CuSi2P3 (#9) was studied in M06, where its calculated largest spacing between adjacent energy levels near the Fermi level equals 1.830 eV and its calculated HOMO-LUMO gap equals 1.830 eV.